Simulation summary

| Crystal | Symmetry | System | Functional | Remark | Result |
|---|---|---|---|---|---|
| CH3OH* → CH3* + OH* on the Ir(211) surface with 1.6 (EtCp) nm⁻² preadsorbed | - | 1.82 nm² of surface per periodic cell | optB88-vdW//rev-vdW-DF2 | the same calculation in rev-vdW-DF2 missed its lab check on clean surfaces' barriers | intrinsic activation energy of the surface step, from the adsorbed reactant 1.36 eV; reverse activation energy relative to the separately adsorbed products 2.43 eV; E_TS − E(gas-phase reactant) 0.54 eV |
| the gas-phase ion-pair formation e⁻ + Co(CO)(NO)(thf) → Co(NO)(thf)⁻ (as loosely held pieces) + CO⁺ + e⁻ | - | thf: tetrahydrofuran | B2GP-PLYP-D3(BJ)//ωB97X-D3(BJ) | not checked against measurements | thermochemical reaction threshold ΔE(0 K) 15.24 eV |
| clean Mo(110) surface | - | band of the umbrella of CH3 bonded to three Mo (one mode per cell) at the reacting site after the step AlMe3 → AlMe2* + Me*, cell covering 1.1 square nanometres | PBEsol | such values missed their lab check in r2SCAN+rVV10; the product may have lower forms | harmonic vibrational frequency 1187 cm⁻¹ |
| Al | #225 | Cu randomly substituted for Al, concentration of 12.0 per 100 host sites | PBEsol | - | rms displacement u_rms of atoms from their lattice sites 0.08 Å; maximum principal strain of any cell against the equal-volume ideal crystal, uncertainty up to 2 percentage points 1.5 % |